Computed values

HSE gives a Hg-for-In substitution in InRbCs2I4 in No. 10 (on 1 of 4 sublattice sites) a lattice parameter along the a axis of 9.166 Å, a cell parameter along the b axis of 5.317 Å, a length of lattice vector c of 9.194 Å, an average nearest-neighbor distance at the 6-coordinate dopant site of 3.504 Å and a relative change in mean atomic volume of -0.985 %. GGA-PBEsol predicts that Ag2Ta3 (110) in No. 139 (4.7 Å thick film) has a workfunction of 4.5 eV. AM05 predicts that a neutral Cl-site vacancy in BiTlLi2Cl6 in No. 148 (30-atom simulation cell) has a total magnetic moment per cell of 1 μB and a maximum local spin moment of 0.700 μB. HSE predicts that FeMnGe in No. 63 has a computed VBM–CBM gap of 0.0 eV. r2SCAN+D4 gives an ultrathin sheet of Te2Se in No. 186 (2 monolayers) a computed VBM–CBM gap of 0.5 eV. r2SCAN+D3(BJ) predicts that a neutral Nb-site vacancy in NbZrTe4 in No. 12 (36-atom host supercell, chemical potentials taken from the elemental phases) has an E_form of 2.8 eV. BEEF-vdW predicts that the (010) surface of Mg2Cd3Se2Te3 in Cm (4.5 Å film) has an EA of 3.7 eV. r²SCAN predicts that In2PdZr (010) in No. 63 (10.4 Å thick film) has a mean nearest-neighbour (NN) spacing of 2.768 Å, a slab thickness between the outermost nuclei of 8.062 Å and a minimum nearest-neighbour distance of 2.689 Å. r²SCAN predicts that Ni8Rh4WNb3 in No. 139 has a volume of 13 Å^3/atom. SOGGA gives InAuPt6 in No. 123 an electronic DOS in a window of about ±0.4 eV centered on the Fermi energy of 0.842 states/eV per atom. r2SCAN+rVV10 predicts that a neutral Mn-on-Fe antisite in MnFeB2 in Amm2 (24-atom cell) has an electronic DOS in a window of about ±0.4 eV centered on the Fermi energy of 0.347 states/eV per atom, a spin polarisation of the electronic states near the Fermi level of -7.69 %, a total magnetic moment per cell of 26.37 μB and a maximum local spin moment of 2.571 μB. GW (G0W0 from r2SCAN) gives AlInSbAs (11-20) in No. 156 (4.3 Å thick film) a computed Eg (direct) of 3.063 eV. MACE-MPA-0 (machine-learned potential) gives PtCoHf6 in No. 200 a volume of 19 Å^3/atom. HSE predicts that a neutral O interstitial in Ca3CuRhO6 in C2/c (44-atom cell) has a computed E_gap (HOMO-LUMO) of 1.292 eV, a total magnetic moment per cell of 8 μB and a maximum local spin moment of 0.732 μB. r²SCAN predicts that InAl2N3 in Imm2 has a lattice parameter along the a axis of 3.212 Å, a cell parameter along the b axis of 9.716 Å and a length of lattice vector c of 4.579 Å. SevenNet-0 (machine-learned potential) predicts that Cu3NiCo in No. 44 has a formation energy referenced to the Immm phases of Co2Cu3 and Ni2Cu3 of 24.45 meV per atom. DD-PBE0 predicts that a Ge-for-Al substitution in H6AlO4I in No. 15 (on 1 of 4 sublattice sites) has a computed largest energy gap near the Fermi level of 3.787 eV, a computed E_gap (HOMO-LUMO) of 3.787 eV, a total magnetic moment per cell of 1 μB and a maximum local spin moment of 0.273 μB. HSE gives Fe3NbLi4O12 in No. 3 (remark: not the ground state) a computed largest energy gap near the Fermi level of 1.149 eV, a computed E_gap (HOMO-LUMO) of 1.149 eV and a maximum local spin moment of 2.701 μB. PET-OMat-S (machine-learned potential) gives ZrAg2K2S4 in No. 21 a volume of 27 Å^3/atom. r²SCAN predicts that HfV2O6 in C2/m has a volume of 14 Å^3/atom. DFT-LDA gives AlBa2 in No. 189 (remark: doubtful: it includes the strain energy of another functional's geometry) an enthalpy of formation of 0.0 eV atom⁻¹. GGA-PBEsol predicts that the (10-10) surface of Mo2C (dimolybdenum carbide) in No. 162 (18.0 Å thick film) has an electronic DOS in a window of about ±0.2 eV centered on the Fermi energy of 0.745 states/eV per atom. GGA-PBEsol gives AuAgCa2As2 in No. 187 an electronic DOS in a window of about ±0.2 eV centered on the Fermi energy of 0.055 states/eV per atom, a G_Hill of 33.27 GPa, a Hill Young's modulus EH of 85.37 GPa, a C11 of 155.1 GPa, a C12 of 81.49 GPa and a C13 of 28.06 GPa. GGA-PBEsol gives CaAuAl in P-62m an electronic DOS in a window of about ±0.2 eV centered on the Fermi energy of 0.544 states/eV per atom, a G_Hill of 33.65 GPa, a Hill Young's modulus EH of 87.54 GPa, a C11 of 107.5 GPa, a C12 of 51.80 GPa and a C13 of 54.99 GPa.